Computed values

compound; space group; system; functional; result
BaB2SnO6; R-3; Nb substituting for Sn, 1 in 4; DFT-r2SCAN; "net spin moment of the cell 0.999 μB; largest spin moment on one atom 0.775 μB"
CoMoV₂; Fm3̄m, cubic; neutral Mo monovacancy (v(Mo)), 32-atom cell, from the pure elements; DFT-PBEsol; defect formation energy 1.79 eV
AsNTi₂; P6₃/mmc, hexagonal; Bi-for-Ti substitution (Bi(Ti)), 1 in 16; mBEEF; density of states within about 0.4 eV of the Fermi level 0.411 states/eV per atom
O₅Sc₂Ti; Cmc2₁, orthorhombic; Hf-for-Sc substitution (Hf(Sc)) (site 1 of 2), 1 in 12; DFT-HSE06; "theoretical widest gap near the Fermi level 3.734 eV; theoretical gap between filled and empty levels 1.210 eV; net spin moment of the cell 1 μB; largest spin moment on one atom 0.688 μB"